{"compound": "CH2C(O)CHC(CH2)O* → CH2C(O)CHC(CH)O* + H* on Mo(111)", "method": "rev-vdW-DF2", "remark": "not checked against measurements", "Δ_rE for separately adsorbed species [eV]": 0.02}
{"compound": "SiF3* → SiF2* + F* on the Si-terminated tetragonal MoSi2(112) surface", "method": "optB88-vdW//rev-vdW-DF2", "remark": "not checked against measurements", "Δ_rE for separately adsorbed species [eV]": 0.07}